Calculated properties

Al3Ga5Si4O20 (space group P1) by r²SCAN+D3(BJ) → average high-frequency dielectric constant 2.892, zero-frequency electronic refractive index (directional average) 1.701
AgGeNO (space group Pmc2₁) by GGA-PBEsol → average high-frequency dielectric constant 5.640, zero-frequency electronic refractive index (directional average) 2.375
Au₂ZnCl₄ (space group I-4) by GGA-PBEsol (remark: doubtful) → average high-frequency dielectric constant 4.773, zero-frequency electronic refractive index (directional average) 2.185
ZnV2O6 (space group Amm2), +2% biaxial strain in the (001) plane by EV93 → average high-frequency dielectric constant 3.925, zero-frequency electronic refractive index (directional average) 1.981
Mg₂ZnCd₃Se₂Te₄ (space group C2) by r²SCAN → average high-frequency dielectric constant 6.338, zero-frequency electronic refractive index (directional average) 2.518
KRbIn₂As₂O (space group Cm) by GGA-PBEsol (remark: doubtful) → average high-frequency dielectric constant 7.795, zero-frequency electronic refractive index (directional average) 2.792
α-Zn₂V₂O₇ (space group C2/c), +3% biaxial strain parallel to (001), zero out-of-plane strain by r²SCAN+D3(BJ)-ATM → average high-frequency dielectric constant 3.980, zero-frequency electronic refractive index (directional average) 1.995
Au₂CdI₄ (space group I-42m) by GGA-PBEsol (remark: doubtful) → average high-frequency dielectric constant 6.909, zero-frequency electronic refractive index (directional average) 2.628